Calculated properties

At the r²SCAN level, Ba6IrPt2Au in R3 shows an EFG Vzz (Ir) of -4.51 ×10²¹ V/m², a ηQ(Ir) of 0.00, a magnitude of the Ir quadrupole coupling constant of 89.0 MHz, a highest zero-field quadrupole resonance frequency of the Ir nuclei of 44.5 MHz, an EFG Vzz (Au) of -8.05 ×10²¹ V/m² and a ηQ(Au) of 0.00.
According to r²SCAN, AuCuF4 in P-1 has an EFG Vzz (Au) of 9.12 ×10²¹ V/m², a ηQ(Au) of 0.83, a magnitude of the Au quadrupole coupling constant of 121 MHz and a highest zero-field quadrupole resonance frequency of the Au nuclei of 66.9 MHz.
At the r²SCAN level, CuPtRhMn in Pmmm shows an EFG Vzz (Pt) of 6.11 ×10²¹ V/m², a ηQ(Pt) of 0.69 and a ηQ(Cu) of 0.08.
According to r2SCAN+rVV10, AuBa6P3 in P2_1/m has an EFG Vzz (Au) of 23.8 ×10²¹ V/m², a ηQ(Au) of 0.99, a magnitude of the Au quadrupole coupling constant of 315 MHz and a highest zero-field quadrupole resonance frequency of the Au nuclei of 181 MHz.
At the r²SCAN level, ZnIr2Rh6 in C2/m shows an EFG Vzz (Ir) of -5.21 ×10²¹ V/m², a ηQ(Ir) of 0.42, a magnitude of the Ir quadrupole coupling constant of 103 MHz and a highest zero-field quadrupole resonance frequency of the Ir nuclei of 52.9 MHz.
At the r²SCAN level, Al4PtSc in Cmcm shows an EFG Vzz (Pt) of 10.9 ×10²¹ V/m² and a ηQ(Pt) of 0.55.
At the r²SCAN level, Al3AuNi2Zr3 in P-62m shows an EFG Vzz (Au) of -11.3 ×10²¹ V/m², a ηQ(Au) of 0.00, a magnitude of the Au quadrupole coupling constant of 149 MHz and a highest zero-field quadrupole resonance frequency of the Au nuclei of 74.6 MHz.
According to r2SCAN+rVV10, Ba3Rh in Cmcm has an EFG Vzz (Rh) of -4.67 ×10²¹ V/m² and a ηQ(Rh) of 0.35.
According to r²SCAN, AuCu2Ge in Pnma has an EFG Vzz (Au) of 4.02 ×10²¹ V/m², a ηQ(Au) of 0.29, a magnitude of the Au quadrupole coupling constant of 53.2 MHz and a highest zero-field quadrupole resonance frequency of the Au nuclei of 27.0 MHz.
According to r2SCAN+rVV10, GaNiCaBa in R3m has an EFG Vzz (Ba) of -9.93 ×10²¹ V/m², a ηQ(Ba) of 0.14, a magnitude of the Ba quadrupole coupling constant of 56.7 MHz, a highest zero-field quadrupole resonance frequency of the Ba nuclei of 28.4 MHz, an EFG Vzz (Ca) of 0.60 ×10²¹ V/m² and a ηQ(Ca) of 0.12.
According to r²SCAN, ZnCu2PtSc4 in R-3m has an EFG Vzz (Pt) of 0.86 ×10²¹ V/m² and a ηQ(Pt) of 0.00.
At the r²SCAN level, Zn2Au6Ca in P6/mmm shows an EFG Vzz (Au) of -22.8 ×10²¹ V/m² and a ηQ(Au) of 0.25.
According to r²SCAN, GaIr2Ni4Si in P-4m2 has an EFG Vzz (Ir) of 7.14 ×10²¹ V/m², a ηQ(Ir) of 0.24, a magnitude of the Ir quadrupole coupling constant of 141 MHz and a highest zero-field quadrupole resonance frequency of the Ir nuclei of 71.1 MHz.
According to r²SCAN, AuCu in C2/m has an EFG Vzz (Au) of 6.15 ×10²¹ V/m² and a ηQ(Au) of 0.54.
At the r²SCAN level, Ir2Ti2La in I4/mmm shows an EFG Vzz (Ir) of -25.2 ×10²¹ V/m², a ηQ(Ir) of 0.00, a magnitude of the Ir quadrupole coupling constant of 497 MHz and a highest zero-field quadrupole resonance frequency of the Ir nuclei of 249 MHz.
According to r²SCAN, PtAl8 in I4/mmm has an EFG Vzz (Pt) of 1.21 ×10²¹ V/m² and a ηQ(Pt) of 0.00.
According to r²SCAN, GaAu2MgBa in I-4m2 has an EFG Vzz (Au) of 18.6 ×10²¹ V/m², a ηQ(Au) of 0.16, a magnitude of the Au quadrupole coupling constant of 246 MHz and a highest zero-field quadrupole resonance frequency of the Au nuclei of 123 MHz.
According to r2SCAN+rVV10, Rb3TlAu6Se5 in P31m has an EFG Vzz (Au) of -46.4 ×10²¹ V/m², a ηQ(Au) of 0.14, a magnitude of the Au quadrupole coupling constant of 614 MHz and a highest zero-field quadrupole resonance frequency of the Au nuclei of 308 MHz.
According to r²SCAN, IrCa3N3 in P6_3/m has an EFG Vzz (Ir) of -7.67 ×10²¹ V/m² and a ηQ(Ir) of 0.00.
At the r²SCAN level, Au5Pd6Hf in Cmmm shows an EFG Vzz (Hf) of -2.02 ×10²¹ V/m².
According to r²SCAN, AuIr3Y2Si4 in P-4m2 has an EFG Vzz (Au) of 8.73 ×10²¹ V/m², a ηQ(Au) of 0.00, a magnitude of the Au quadrupole coupling constant of 116 MHz and a highest zero-field quadrupole resonance frequency of the Au nuclei of 57.8 MHz.
At the r²SCAN level, IrLiSb in P4/nmm shows an EFG Vzz (Ir) of 5.42 ×10²¹ V/m² and a ηQ(Ir) of 0.00.
According to r²SCAN, AuSc in Pnma has an EFG Vzz (Au) of 21.9 ×10²¹ V/m² and a ηQ(Au) of 0.67.
According to r²SCAN, AuCa3Ge3 in C2/m has an EFG Vzz (Au) of 30.2 ×10²¹ V/m², a ηQ(Au) of 0.13, a magnitude of the Au quadrupole coupling constant of 399 MHz and a highest zero-field quadrupole resonance frequency of the Au nuclei of 200 MHz.